Calculated properties

DFT-r2SCAN predicts that a neutral O interstitial in MgNb2O6 (P21/c) (36-atom cell) has a max. displacement of host atoms of 0.725 Å. DFT-r2SCAN gives ZrCoPt2 (P4/mmm) a density of electronic states g(E) within roughly 0.4 eV on either side of the Fermi level of 0.397 states/eV per atom, a spin polarisation in the vicinity of the Fermi level of -55.76 % and a maximum site-projected spin moment of 1.341 Bohr magnetons. DFT-HSE06 gives aluminum-site tin (site 1 of 3) in MgLa2Zn3Al4 (C222) (1 in 12) an energy of substitution of 0.0 eV. DFT-r2SCAN predicts that Re substituting for W in W4Mo5 (I4/mmm) (1 in 12) has a lattice constant a of 9.468 Å, a lattice parameter c of 3.154 Å, an average distance from the impurity site to the 8 nearest atoms of 2.725 Å and a per-atom volume change ΔV/V0 of -0.248 %. DFT (LDA) gives a neutral magnesium monovacancy (next to 10 Mg and 2 Ni) in Mg5Ni (P-62m) (36-atom cell, Ni-rich) (remark: doubtful: it includes the strain energy of another functional's geometry) an energy of formation of 0.6 eV. r²SCAN-L gives a neutral P interstitial in Ga3P2As (Pmn21) (24-atom cell, from the pure elements) (remark: doubtful: it includes the strain energy of another functional's geometry) an energy of formation of 3.6 eV. SG4 gives W2AlGaSe8 (Cm) a volume per atom of 21 Å^3/atom. DFT (LDA) predicts that nitrogen-site chlorine in Ti2AlN MAX phase (1 in 8) has a density of electronic states g(E) within roughly 0.4 eV on either side of the Fermi level of 0.480 states/eV per atom. DFT-PBEsol predicts that neutral interstitial nitrogen in Mn6N (C2/m) (28-atom cell) has a density of electronic states g(E) within roughly 0.4 eV on either side of the Fermi level of 1.155 states/eV per atom. DFT-HSE06 predicts that an ordered Cd0.6Zn0.4S(100) slab (C2) (4.5 Å film) has an ionization potential of 6.8 eV. DFT-r2SCAN predicts that a neutral Fe vacancy (next to 11 Fe and 3 Ge) in Fe5Ge (P-3m1) (36-atom cell) has a density of electronic states g(E) within roughly 0.4 eV on either side of the Fermi level of 0.540 states/eV per atom, a spin polarisation in the vicinity of the Fermi level of -35.24 %, a total spin magnetic moment of the cell of 75.51 Bohr magnetons and a maximum site-projected spin moment of 2.895 Bohr magnetons. WC predicts that gallium-site aluminum in La3Ga (P6_3/mmc) (1 in 6) has a density of electronic states g(E) within roughly 0.4 eV on either side of the Fermi level of 1.110 states/eV per atom. DFT-r2SCAN predicts that stannite Cu2CdSnTe4 has a calculated largest gap near EF of 0.459 eV and a calculated energy gap between occupied and unoccupied states of 0.156 eV. DFT-r2SCAN predicts that lead-site antimony (9-fold site) in Sr5Pb3F (Fmmm) (1 in 12) has a density of electronic states g(E) within roughly 0.4 eV on either side of the Fermi level of 0.506 states/eV per atom. DFT-PBEsol gives a CrRu5(010) slab (Cm) (8.0 Å film) a density of electronic states g(E) within roughly 0.2 eV on either side of the Fermi level of 1.219 states/eV per atom. DFT-r2SCAN predicts that InB4Sb5 (Cm) has a lattice constant a of 6.726 Å, a lattice parameter b of 19.63 Å and a lattice parameter c of 3.840 Å.